Relaxed structures from a DFT study of a Si dangling bond (backed by two Si and one O) near the interface of SiO2 on Si0.75Ge0.25(001) strained to Si

They can include metastable forms and reference structures, such as a clean host or a free molecule. Learned potentials proposed many of the starting structures, and made any amorphous part.

A reaction's end (Ge20H7O70Si113, net moment 1 μB), relaxed in r2SCAN:
210
Lattice="10.8886 0 0 0 10.8886 0 0.5327 0.1803 30.2467" pbc="T T T"
O 2.835 8.225 0.122
O 8.359 2.732 0.215
Si 4.429 4.157 0.635
Si 1.689 7.138 0.613
Si 3.958 9.333 0.628
Si 7.29 1.584 0.764
Si 7.456 7.412 0.775
Si 9.144 9.113 0.756
Si 1.148 1.203 0.894
Si 9.436 3.792 0.886
Si 2.819 5.428 1.843
Si 5.577 8.224 1.949
Si 2.861 0.051 1.975
Si 5.692 2.776 2.019
Si 8.329 5.553 1.96
Si 0.097 8.22 1.963
Si 8.294 10.855 2.103
Si 10.847 2.603 2.298
Si 4.222 1.439 3.325
Si 1.51 4.069 3.321
Si 4.199 6.799 3.262
Si 1.468 9.569 3.343
Si 7.003 4.164 3.377
Si 9.705 6.829 3.377
Si 6.852 9.561 3.414
Si 9.537 1.261 3.606
Si 2.865 8.185 4.646
Si 2.881 2.775 4.71
Ge 5.531 5.457 4.73
Si 8.298 8.2 4.696
Ge 5.501 0.034 4.784
Si 8.259 2.78 4.806
Ge 0.131 5.415 4.752
Ge 0.121 10.821 4.857
Ge 1.529 6.845 6.124
Ge 6.947 6.853 6.137
Si 4.146 9.509 6.135
Ge 1.521 1.409 6.151
Ge 6.9 1.422 6.198
Si 4.19 4.094 6.156
Si 9.649 4.069 6.179
Si 9.6 9.475 6.196
Si 11.004 2.735 7.548
Si 8.295 5.438 7.516
Si 2.863 5.457 7.531
Si 5.536 8.202 7.513
Si 10.992 8.153 7.529
Si 2.838 10.878 7.527
Si 8.283 10.891 7.539
Si 5.523 2.77 7.561
Si 4.167 1.388 8.875
Si 9.629 1.378 8.907
Si 1.506 4.078 8.883
Si 6.942 4.092 8.894
Si 4.197 6.842 8.899
Si 9.639 6.797 8.88
Si 1.469 9.518 8.879
Si 6.908 9.539 8.886
Si 8.284 8.169 10.216
Si 2.865 2.747 10.269
Si 8.292 2.753 10.284
Ge 5.562 5.446 10.283
Ge 10.993 5.407 10.265
Si 2.843 8.208 10.266
Ge 5.514 10.915 10.263
Ge 10.983 10.864 10.287
Si 9.586 9.479 11.642
Ge 1.518 1.377 11.677
Ge 6.883 1.421 11.696
Si 4.208 4.074 11.689
Si 9.646 4.068 11.7
Ge 1.507 6.798 11.665
Ge 6.965 6.838 11.694
Si 4.155 9.573 11.678
Si 11.026 2.724 13.047
Si 10.93 8.11 12.999
Si 5.545 8.243 12.994
Si 8.214 10.829 12.982
Si 2.903 5.439 13.063
Si 8.326 5.437 13.091
Si 2.849 10.91 13.129
Si 5.527 2.788 13.155
Si 9.594 1.294 14.25
Si 1.411 9.436 14.311
Si 1.546 4.065 14.403
Si 4.258 6.894 14.369
Si 6.87 9.535 14.426
Si 6.967 4.14 14.498
Si 9.641 6.807 14.49
Si 4.175 1.426 14.555
Si 10.889 10.758 15.582
Si 8.363 2.658 15.701
Si 2.798 8.167 15.701
Ge 11.084 5.421 15.813
Ge 5.762 5.747 15.838
Si 8.271 8.229 15.796
Si 3.019 2.983 15.937
Ge 5.57 10.926 15.904
O 1.069 0.895 16.291
Si 10.069 3.626 16.975
Si 4.2 4.611 17.079
Si 1.808 6.583 17.121
Si 3.953 9.617 17.099
Si 9.412 9.766 17.094
Si 7.29 1.169 17.154
Si 0.805 2.016 17.431
O 2.312 2.634 17.441
Ge 6.942 7.186 17.49
O 3.021 5.614 17.653
O 8.362 10.914 17.653
H 3.026 10.537 17.816
O 5.01 3.985 18.349
H 9.649 3.988 18.342
O 1.102 7.226 18.442
O 9.987 8.98 18.421
O 6.795 2.016 18.463
Si 5.356 8.577 18.604
O 11.199 1.22 18.754
Si 6.315 3.422 19.105
O 7.546 4.486 19.142
O 9.59 6.432 19.201
Si 10.629 7.688 19.169
Si 8.007 6.039 19.377
O 5.958 9.87 19.449
O 4.795 7.544 19.765
Si 10.924 1.262 20.339
O 5.843 3.15 20.615
O 9.336 1.209 20.714
O 11.041 8.16 20.665
O 0.675 2.635 20.873
Si 5.653 10.439 20.938
O 4.655 0.817 20.985
O 7.745 6.326 20.974
O 0.706 10.807 20.967
O 3.258 2.993 21.256
Si 4.587 7.702 21.367
Si 4.719 2.365 21.459
O 1.595 5.006 21.604
Si 10.94 9.468 21.609
O 7.044 10.93 21.575
O 3.055 7.307 21.704
Si 8.601 0.288 21.839
Si 1.775 3.385 21.775
O 4.945 9.235 21.773
O 9.361 9.748 21.876
O 5.537 6.718 22.222
Si 7.024 6.123 22.413
Si 2.342 6.11 22.52
O 6.974 4.567 22.887
O 5.224 2.516 22.995
O 0.804 9.197 23.006
O 8.75 1.011 23.273
O 1.488 2.885 23.284
O 3.492 5.276 23.305
O 1.368 6.724 23.649
O 7.738 6.958 23.609
Si 6.199 3.5 23.836
H 1.917 3.328 24.022
Si 0.691 8.092 24.173
O 10.046 7.773 24.483
Si 8.115 1.234 24.731
O 7.209 2.578 24.702
Si 3.922 5.165 24.844
O 5.302 4.34 24.897
Si 8.62 7.226 24.935
O 7.235 10.814 25.155
O 2.694 4.331 25.518
O 4.097 6.616 25.517
O 1.384 8.64 25.511
O 9.353 1.463 25.752
O 8.797 5.826 25.755
O 7.981 8.362 25.909
O 5.469 8.867 25.946
H 2.85 10.618 26.103
Si 6.925 9.568 26.153
O 0.8 2.71 26.397
Si 4.579 7.689 26.632
Si 2.17 9.449 26.668
Si 2.079 3.599 26.813
Si 10.195 2.247 26.877
O 9.398 3.62 27.236
Si 9.028 5.203 27.229
O 3.277 8.407 27.276
O 3.25 2.662 27.42
O 5.445 4.172 27.619
O 5.442 6.853 27.734
O 6.975 10.183 27.658
O 1.123 9.961 27.798
O 1.704 4.734 27.901
O 10.252 6.012 27.95
O 5.457 1.468 27.966
O 10.405 1.207 28.11
Si 4.678 2.856 28.139
O 7.682 5.43 28.081
Si 6.098 5.495 28.323
Si 6.215 0.237 28.73
Si 0.642 5.547 28.816
Si 11.04 10.765 28.81
O 9.918 9.767 29.412
O 1.423 6.762 29.513
O 5.131 10.234 29.536
H 7.688 7.361 29.589
O 7.282 0.948 29.697
O 4.352 3.207 29.735
H 3.028 2.95 29.88
H 1.362 3.37 29.935
O 11.039 4.432 29.914
O 5.795 5.38 29.914
O 2.038 2.631 29.968
O 0.985 0.323 30.129

A reaction's end (Ge20H7O70Si113, net moment 1 μB), relaxed in r2SCAN:
210
Lattice="10.8886 0 0 0 10.8886 0 0.5327 0.1803 30.2467" pbc="T T T"
O 2.804 8.27 0.133
O 8.286 2.752 0.241
Si 4.47 3.775 0.312
H 3.048 4.204 0.496
Si 1.642 7.193 0.6
Si 3.941 9.38 0.597
Si 1.206 1.274 0.696
Si 7.219 1.585 0.729
Si 9.085 9.125 0.741
Si 9.395 3.83 0.83
Si 7.391 7.406 0.77
Si 2.808 0.082 1.941
Si 5.623 2.773 2.046
Si 8.273 5.563 1.973
Si 0.041 8.254 1.954
Si 5.548 8.272 1.958
Si 2.651 5.723 2.129
Si 8.263 10.895 2.085
Si 10.904 2.667 2.166
Si 4.159 1.434 3.333
Si 1.439 9.602 3.328
Si 1.435 4.136 3.364
Si 6.925 4.202 3.375
Si 9.663 6.845 3.377
Si 4.198 6.921 3.368
Si 6.824 9.613 3.418
Si 9.577 1.338 3.513
Si 2.836 2.813 4.719
Si 8.265 8.235 4.713
Si 2.829 8.281 4.719
Ge 5.468 0.072 4.804
Si 8.25 2.808 4.767
Ge 5.503 5.501 4.77
Ge 10.959 5.46 4.804
Ge 0.092 10.874 4.831
Ge 1.495 6.888 6.144
Ge 1.478 1.447 6.158
Ge 6.891 1.461 6.183
Si 4.152 4.129 6.168
Si 9.589 4.104 6.2
Ge 6.917 6.893 6.163
Si 9.581 9.527 6.19
Si 4.115 9.586 6.196
Si 5.507 8.243 7.544
Si 10.966 8.204 7.545
Si 8.258 10.931 7.548
Si 2.801 0.062 7.57
Si 5.51 2.807 7.562
Si 10.965 2.77 7.563
Si 2.828 5.495 7.552
Si 8.256 5.481 7.551
Si 4.149 1.443 8.9
Si 9.6 1.409 8.927
Si 1.471 4.112 8.9
Si 6.905 4.129 8.921
Si 9.617 6.838 8.899
Si 4.169 6.873 8.922
Si 1.44 9.562 8.904
Si 6.885 9.579 8.905
Si 8.259 8.205 10.236
Ge 5.49 0.064 10.28
Si 2.84 2.792 10.293
Si 8.262 2.785 10.303
Ge 10.967 5.444 10.284
Ge 5.529 5.479 10.312
Si 2.815 8.242 10.286
Ge 10.955 10.9 10.313
Ge 1.498 1.409 11.695
Ge 6.859 1.45 11.717
Si 4.181 4.109 11.719
Si 9.622 4.097 11.715
Ge 1.484 6.827 11.683
Ge 6.943 6.867 11.711
Si 9.562 9.509 11.665
Si 4.134 9.604 11.694
Si 10.907 8.133 13.018
Si 5.523 8.27 13.01
Si 8.189 10.858 13.005
Si 11.001 2.75 13.065
Si 2.874 5.47 13.089
Si 8.302 5.461 13.108
Si 2.825 10.937 13.146
Si 5.502 2.811 13.176
Si 9.573 1.317 14.273
Si 1.39 9.458 14.327
Si 1.52 4.086 14.422
Si 4.237 6.92 14.387
Si 6.849 9.554 14.444
Si 6.947 4.158 14.515
Si 9.622 6.824 14.507
Si 4.153 1.444 14.575
Si 10.869 10.774 15.601
Si 8.339 2.677 15.727
Si 2.775 8.189 15.717
Ge 11.057 5.434 15.836
Ge 5.739 5.762 15.846
Si 8.253 8.244 15.809
Ge 5.545 10.937 15.921
Si 2.991 2.998 15.954
O 1.054 0.911 16.302
Si 10.052 3.634 17.002
Si 4.176 4.626 17.086
Si 1.786 6.6 17.131
Si 3.937 9.624 17.122
Si 9.395 9.776 17.116
Si 7.265 1.175 17.169
Si 0.787 2.02 17.455
O 2.291 2.647 17.459
Ge 6.934 7.18 17.493
O 3 5.631 17.659
O 8.342 10.924 17.664
H 3.017 10.542 17.85
O 4.984 3.99 18.347
H 9.641 3.995 18.371
O 1.082 7.243 18.449
O 9.962 8.985 18.441
O 6.756 2.008 18.477
Si 5.35 8.561 18.605
O 11.18 1.206 18.765
Si 6.28 3.418 19.114
O 7.52 4.472 19.128
O 9.572 6.428 19.195
Si 10.608 7.688 19.185
Si 7.994 6.019 19.377
O 5.962 9.847 19.448
O 4.799 7.515 19.755
Si 10.906 1.234 20.355
O 5.797 3.152 20.617
O 9.319 1.171 20.728
O 11.023 8.141 20.682
O 0.652 2.608 20.887
Si 5.647 10.408 20.941
O 4.654 0.789 20.966
O 7.736 6.281 20.971
O 0.696 10.78 20.976
O 3.228 2.937 21.291
Si 4.585 7.664 21.359
Si 4.7 2.329 21.467
O 1.576 4.979 21.584
Si 10.938 9.445 21.636
O 7.037 10.887 21.585
O 3.052 7.267 21.677
Si 1.747 3.361 21.794
O 4.935 9.199 21.763
Si 8.59 0.255 21.862
O 9.361 9.72 21.908
O 5.531 6.673 22.209
Si 7.013 6.068 22.412
Si 2.34 6.074 22.5
O 6.966 4.513 22.888
O 5.236 2.448 22.992
O 0.82 9.173 23.022
O 8.725 0.98 23.29
O 1.434 2.89 23.306
O 3.479 5.214 23.267
O 1.397 6.698 23.645
O 7.738 6.908 23.59
Si 6.193 3.442 23.845
H 1.834 3.35 24.051
Si 0.707 8.054 24.182
O 10.06 7.707 24.44
O 7.191 2.522 24.728
Si 8.131 1.197 24.768
Si 3.901 5.133 24.813
O 5.267 4.285 24.87
Si 8.644 7.144 24.906
O 7.304 10.755 25.235
O 4.123 6.608 25.423
O 2.657 4.364 25.526
O 1.374 8.593 25.537
O 9.404 1.461 25.731
O 8.818 5.729 25.694
O 8.025 8.263 25.902
O 5.52 8.811 25.985
H 2.87 10.541 26.147
Si 6.995 9.475 26.193
O 0.875 2.647 26.433
Si 4.615 7.606 26.601
Si 2.191 9.367 26.702
Si 2.162 3.54 26.834
Si 10.256 2.203 26.88
O 3.418 2.613 27.243
O 9.461 3.577 27.241
Si 9.117 5.164 27.184
O 3.308 8.306 27.268
O 5.662 3.987 27.475
O 5.605 1.217 27.594
O 5.465 6.686 27.646
O 7.099 9.984 27.737
O 10.403 5.991 27.769
Si 4.88 2.627 27.913
O 1.161 9.87 27.859
O 1.808 4.633 27.979
O 10.414 1.122 28.084
O 7.787 5.426 28.07
Si 6.181 5.343 28.215
Si 6.266 11.038 28.644
Si 0.694 5.502 28.778
Si 11.048 10.707 28.82
O 9.896 9.715 29.399
O 4.843 2.69 29.532
O 1.48 6.713 29.505
O 5.135 10.232 29.493
O 7.242 0.966 29.641
H 7.598 7.346 29.592
O 2.134 2.382 29.658
H 2.545 3.233 29.837
O 5.782 5.18 29.79
O 10.852 4.559 29.856
O 0.913 0.267 30.186

A reaction's end (Ge20H7O70Si113, net moment 1 μB), relaxed in HSE06:
210
Lattice="10.8886 0 0 0 10.8886 0 0.5327 0.1803 30.2467" pbc="T T T"
O 2.841 8.215 0.148
O 8.357 2.732 0.241
Si 4.44 4.16 0.649
Si 1.696 7.128 0.634
Si 3.961 9.324 0.649
Si 7.29 1.581 0.781
Si 7.469 7.409 0.802
Si 9.156 9.114 0.772
Si 1.146 1.192 0.907
Si 9.439 3.784 0.909
Si 2.831 5.427 1.864
Si 2.859 0.039 1.991
Si 5.694 2.773 2.034
Si 8.336 5.549 1.982
Si 0.102 8.214 1.976
Si 5.584 8.218 1.964
Si 8.296 10.851 2.113
Si 10.849 2.591 2.316
Si 4.219 1.436 3.331
Si 1.516 4.06 3.329
Si 4.205 6.798 3.277
Si 7.006 4.16 3.389
Si 9.709 6.827 3.389
Si 1.47 9.56 3.356
Si 6.856 9.556 3.422
Si 9.534 1.254 3.619
Si 2.883 2.77 4.717
Ge 5.534 5.453 4.739
Si 2.869 8.181 4.653
Si 8.302 8.198 4.7
Ge 5.501 0.03 4.785
Si 8.261 2.778 4.812
Ge 0.137 5.408 4.755
Ge 0.121 10.814 4.864
Ge 1.532 6.84 6.127
Ge 6.95 6.851 6.141
Si 4.147 9.506 6.138
Ge 1.522 1.405 6.154
Ge 6.9 1.419 6.2
Si 4.19 4.089 6.16
Si 9.652 4.064 6.181
Si 9.599 9.469 6.201
Si 11.004 2.732 7.549
Si 8.299 5.433 7.514
Si 2.865 5.453 7.532
Si 10.992 8.148 7.527
Si 5.536 8.2 7.513
Si 2.84 10.873 7.527
Si 8.284 10.888 7.537
Si 5.523 2.767 7.561
Si 4.166 1.386 8.87
Si 9.627 1.376 8.902
Si 1.507 4.074 8.879
Si 6.944 4.088 8.889
Si 4.197 6.841 8.895
Si 9.639 6.794 8.876
Si 1.469 9.513 8.873
Si 6.909 9.537 8.882
Si 8.285 8.167 10.206
Si 2.866 2.744 10.26
Si 8.291 2.75 10.278
Ge 5.563 5.444 10.274
Ge 10.995 5.406 10.259
Si 2.842 8.206 10.259
Ge 5.516 10.913 10.257
Ge 10.984 10.861 10.277
Si 9.585 9.476 11.63
Ge 1.519 1.374 11.666
Ge 6.883 1.42 11.692
Si 4.208 4.072 11.677
Si 9.645 4.067 11.689
Ge 1.507 6.798 11.661
Ge 6.965 6.838 11.684
Si 4.152 9.573 11.668
Si 11.025 2.723 13.029
Si 10.928 8.114 12.991
Si 5.541 8.242 12.979
Si 8.217 10.823 12.971
Si 5.522 2.788 13.144
Si 2.906 5.435 13.051
Si 8.325 5.435 13.076
Si 2.848 10.908 13.119
Si 9.599 1.293 14.23
Si 1.412 9.439 14.302
Si 1.544 4.061 14.381
Si 4.257 6.893 14.354
Si 6.865 9.531 14.408
Si 4.17 1.425 14.542
Si 6.964 4.141 14.479
Si 9.634 6.809 14.472
Si 10.884 10.759 15.567
Si 8.361 2.655 15.668
Si 2.8 8.165 15.686
Ge 11.083 5.421 15.781
Ge 5.762 5.75 15.823
Si 8.254 8.22 15.778
Si 3.008 2.981 15.92
Ge 5.568 10.923 15.885
O 1.051 0.881 16.308
Si 10.061 3.63 16.938
Si 7.29 1.173 17.125
Si 4.194 4.609 17.056
Si 1.804 6.578 17.098
Si 3.955 9.613 17.085
Si 9.398 9.761 17.061
Si 0.792 2.025 17.421
O 2.298 2.636 17.416
Ge 6.935 7.183 17.487
O 3.016 5.611 17.626
O 8.358 10.914 17.618
H 3.026 10.535 17.793
O 5.013 3.988 18.32
H 9.624 4.01 18.293
O 6.8 2.03 18.426
O 1.089 7.219 18.411
O 9.98 8.969 18.377
Si 5.349 8.579 18.603
O 11.184 1.27 18.762
Si 6.311 3.423 19.083
O 7.539 4.488 19.139
Si 10.625 7.692 19.142
O 9.585 6.438 19.197
Si 8.008 6.036 19.376
O 5.942 9.874 19.444
O 4.793 7.553 19.768
Si 10.918 1.288 20.346
O 5.829 3.139 20.585
O 11.046 8.186 20.624
O 9.335 1.232 20.733
O 0.67 2.652 20.894
Si 5.649 10.441 20.934
O 4.649 0.815 20.988
O 7.754 6.318 20.973
O 0.701 10.826 20.952
O 3.255 2.993 21.257
Si 4.715 2.364 21.446
Si 4.597 7.707 21.37
O 1.605 5.012 21.625
Si 10.937 9.482 21.579
O 7.045 10.933 21.556
O 3.071 7.305 21.713
Si 8.598 0.29 21.833
Si 1.78 3.391 21.788
O 4.951 9.239 21.773
O 9.359 9.752 21.842
O 5.559 6.734 22.221
Si 7.039 6.127 22.414
Si 2.348 6.121 22.534
O 6.97 4.574 22.887
O 5.228 2.524 22.976
O 0.792 9.206 22.977
O 8.74 0.978 23.282
O 1.501 2.886 23.295
O 3.49 5.292 23.329
O 1.367 6.748 23.646
O 7.765 6.949 23.61
Si 6.197 3.5 23.826
H 1.923 3.329 24.033
Si 0.692 8.12 24.16
O 10.054 7.802 24.495
Si 8.109 1.231 24.733
O 7.207 2.574 24.681
O 5.298 4.325 24.895
Si 3.925 5.158 24.861
Si 8.633 7.24 24.94
O 7.224 10.825 25.181
O 2.7 4.323 25.534
O 4.11 6.602 25.54
O 1.4 8.689 25.479
O 9.347 1.478 25.746
O 8.826 5.851 25.772
O 7.977 8.375 25.902
O 5.469 8.861 25.969
H 2.867 10.639 26.133
Si 6.919 9.573 26.168
O 0.801 2.705 26.405
Si 4.575 7.684 26.648
Si 2.171 9.463 26.665
Si 2.073 3.598 26.825
Si 10.192 2.248 26.874
O 9.404 3.627 27.232
Si 9.032 5.208 27.239
O 3.264 8.403 27.267
O 3.241 2.669 27.449
O 5.439 4.169 27.634
O 6.961 10.186 27.673
O 5.427 6.85 27.758
O 1.112 9.959 27.789
O 1.682 4.732 27.904
O 5.442 1.468 27.995
O 10.241 6.006 27.992
O 10.395 1.197 28.097
O 7.672 5.43 28.067
Si 4.671 2.858 28.162
Si 6.093 5.492 28.332
Si 6.208 0.238 28.751
Si 0.638 5.537 28.841
Si 11.039 10.766 28.806
O 9.931 9.769 29.431
O 1.433 6.739 29.54
H 7.706 7.344 29.618
O 5.135 10.235 29.565
O 7.274 0.953 29.714
O 4.355 3.217 29.754
H 3.035 2.954 29.917
O 11.046 4.422 29.941
O 5.807 5.374 29.924
O 2.052 2.643 30.02
H 1.372 3.373 29.977
O 0.994 0.339 30.111

A reaction's end (Ge20H7O70Si113, net moment 1 μB), relaxed in HSE06:
210
Lattice="10.8886 0 0 0 10.8886 0 0.5327 0.1803 30.2467" pbc="T T T"
O 2.811 8.255 0.157
O 8.283 2.749 0.268
Si 4.502 3.788 0.33
H 3.091 4.243 0.535
Si 1.643 7.185 0.617
Si 3.943 9.37 0.613
Si 1.209 1.269 0.716
Si 7.22 1.579 0.746
Si 7.407 7.404 0.794
Si 9.097 9.13 0.758
Si 9.394 3.823 0.85
Si 2.804 0.069 1.955
Si 8.28 5.559 1.994
Si 0.046 8.25 1.966
Si 5.554 8.264 1.968
Si 5.634 2.767 2.063
Si 8.264 10.89 2.098
Si 10.9 2.655 2.183
Si 2.639 5.726 2.159
Si 4.157 1.43 3.338
Si 1.442 9.592 3.341
Si 1.431 4.123 3.378
Si 6.931 4.197 3.39
Si 9.668 6.843 3.387
Si 4.204 6.919 3.379
Si 6.826 9.606 3.424
Si 9.573 1.331 3.527
Si 2.838 2.807 4.725
Si 8.267 8.231 4.717
Si 2.834 8.276 4.726
Ge 5.467 0.067 4.806
Si 8.253 2.805 4.778
Ge 5.504 5.495 4.778
Ge 10.96 5.454 4.812
Ge 0.092 10.866 4.838
Ge 1.499 6.882 6.148
Ge 1.479 1.442 6.163
Ge 6.891 1.456 6.187
Si 4.151 4.123 6.173
Si 9.59 4.099 6.207
Ge 6.919 6.889 6.167
Si 9.579 9.521 6.194
Si 4.115 9.583 6.2
Si 5.507 8.24 7.544
Si 10.966 8.199 7.544
Si 8.258 10.926 7.548
Si 2.802 0.056 7.572
Si 5.509 2.803 7.562
Si 10.964 2.767 7.564
Si 2.829 5.489 7.555
Si 8.257 5.476 7.553
Si 4.149 1.44 8.896
Si 9.598 1.406 8.923
Si 1.472 4.108 8.898
Si 6.905 4.124 8.917
Si 9.617 6.835 8.894
Si 4.168 6.871 8.919
Si 1.44 9.557 8.899
Si 6.885 9.575 8.902
Si 8.26 8.202 10.227
Ge 5.491 0.061 10.275
Si 2.841 2.789 10.285
Si 8.26 2.781 10.297
Ge 10.968 5.442 10.278
Ge 5.529 5.476 10.303
Si 2.813 8.239 10.279
Ge 10.954 10.896 10.304
Ge 1.498 1.404 11.683
Ge 6.858 1.448 11.713
Si 4.179 4.105 11.707
Si 9.62 4.095 11.704
Ge 1.483 6.825 11.679
Ge 6.943 6.865 11.701
Si 9.561 9.505 11.654
Si 4.13 9.602 11.684
Si 10.999 2.748 13.046
Si 10.904 8.136 13.009
Si 5.518 8.268 12.994
Si 8.191 10.85 12.994
Si 2.877 5.465 13.077
Si 8.3 5.458 13.093
Si 2.824 10.933 13.135
Si 5.497 2.81 13.165
Si 9.577 1.315 14.252
Si 1.391 9.459 14.317
Si 1.518 4.08 14.4
Si 4.236 6.918 14.371
Si 6.843 9.549 14.425
Si 6.943 4.157 14.496
Si 9.614 6.825 14.488
Si 4.147 1.441 14.561
Si 10.864 10.774 15.585
Si 8.338 2.672 15.692
Si 2.777 8.185 15.701
Ge 11.056 5.433 15.801
Ge 5.739 5.763 15.83
Si 8.236 8.235 15.79
Si 2.98 2.994 15.935
Ge 5.542 10.933 15.9
O 1.037 0.896 16.316
Si 10.043 3.638 16.963
Si 7.265 1.177 17.138
Si 4.17 4.621 17.062
Si 1.783 6.593 17.105
Si 3.939 9.619 17.107
Si 9.381 9.769 17.081
Si 0.774 2.028 17.442
O 2.277 2.649 17.433
Ge 6.925 7.178 17.487
O 2.995 5.626 17.63
O 8.338 10.922 17.628
H 3.016 10.538 17.825
O 4.986 3.99 18.318
H 9.617 4.013 18.321
O 6.76 2.02 18.437
O 1.069 7.234 18.416
O 9.956 8.973 18.395
Si 5.341 8.564 18.604
O 11.164 1.256 18.772
Si 6.277 3.418 19.089
O 7.514 4.473 19.119
O 9.567 6.432 19.185
Si 10.603 7.69 19.154
Si 7.993 6.016 19.37
O 5.945 9.85 19.444
O 4.792 7.524 19.756
Si 10.902 1.259 20.36
O 5.787 3.139 20.585
O 11.028 8.163 20.638
O 9.32 1.194 20.744
O 0.651 2.622 20.908
Si 5.645 10.409 20.937
O 4.649 0.785 20.971
O 7.742 6.274 20.963
O 0.692 10.796 20.954
O 3.228 2.94 21.291
Si 4.593 7.668 21.361
Si 4.699 2.329 21.454
O 1.583 4.982 21.611
Si 10.937 9.457 21.601
O 7.039 10.889 21.566
O 3.066 7.263 21.687
Si 1.755 3.365 21.809
O 4.94 9.202 21.765
Si 8.589 0.254 21.854
O 9.361 9.723 21.871
O 5.551 6.688 22.206
Si 7.028 6.073 22.407
Si 2.346 6.083 22.517
O 6.965 4.521 22.884
O 5.244 2.457 22.971
O 0.814 9.181 22.987
O 8.721 0.945 23.296
O 1.455 2.883 23.317
O 3.479 5.23 23.292
O 1.397 6.723 23.645
O 7.766 6.904 23.581
Si 6.196 3.444 23.831
H 1.849 3.341 24.063
Si 0.71 8.085 24.166
O 10.067 7.745 24.446
O 7.197 2.52 24.702
Si 8.127 1.193 24.766
Si 3.909 5.125 24.832
O 5.27 4.272 24.865
Si 8.657 7.164 24.902
O 7.291 10.767 25.253
O 2.67 4.35 25.542
O 4.137 6.59 25.452
O 1.387 8.648 25.503
O 9.399 1.471 25.725
O 8.849 5.757 25.697
O 8.016 8.278 25.887
O 5.516 8.807 26.001
Si 6.985 9.482 26.201
H 2.884 10.57 26.175
O 0.875 2.643 26.437
Si 4.608 7.607 26.618
Si 2.189 9.389 26.696
Si 2.156 3.537 26.847
Si 10.253 2.207 26.873
O 9.467 3.588 27.227
Si 9.121 5.174 27.182
O 3.404 2.612 27.278
O 3.292 8.311 27.256
O 5.633 4 27.489
O 5.593 1.226 27.626
O 5.449 6.696 27.677
O 7.084 9.992 27.744
O 10.39 5.994 27.802
O 1.147 9.875 27.846
Si 4.868 2.635 27.939
O 1.784 4.632 27.978
O 7.774 5.428 28.042
O 10.404 1.122 28.074
Si 6.175 5.349 28.221
Si 6.259 11.04 28.664
Si 0.684 5.495 28.798
Si 11.046 10.714 28.816
O 9.905 9.724 29.418
O 1.482 6.694 29.531
O 5.138 10.23 29.517
O 4.852 2.708 29.554
H 7.625 7.33 29.617
O 7.235 0.962 29.662
O 2.166 2.412 29.72
O 5.815 5.183 29.802
H 2.595 3.243 29.931
O 10.846 4.556 29.877
O 0.923 0.288 30.167
